DFT results

| Formula | Space group | System | Theory | Remark | Result |
|---|---|---|---|---|---|
| TaNbW2 | Fm-3m | (110) surface, 6.8 Å film | PET-OMAD-S (machine-learned potential) | - | surface energy 2.98 J/m² |
| monoclinic Y2CaSe4 | P2/m, No. 10 | neutral Ca(i) defect, supercell size: 28 atoms | mBEEF | doubtful | net spin moment of the cell 0.334 μB; largest spin moment on one atom 0.033 μB |
| NbW3C4 | Fmm2 | - | r²SCAN | - | volume 10.7 Å³ per atom |
| Cd2Hg8SeS3Te6 | Pm | - | GGA-PBEsol | - | volume 31.1 Å³ per atom |
| orthorhombic nickel monosilicide (NiSi) | Pmmn, No. 59 | Fe(Ni) defect, 1 in every 16 substituted | r²SCAN | - | density of states within about 0.4 eV of the Fermi level 0.236 states/eV per atom |
| tetragonal ScAsS (100) | P4/nmm, No. 129 | slab thickness = 10.9 Å | r2SCAN+D3(BJ)-ATM | - | surface energy 0.89 J/m² |
| tetragonal SnGa8 | I4/mmm, No. 139 | - | LDA | - | energy of formation 0.05 eV per atom |
| orthorhombic ordered Hg0.5Zn0.5S (010) | Pna21, No. 33 | slab thickness = 7.9 Å | r2SCAN+SOC | - | electron affinity 4.21 eV |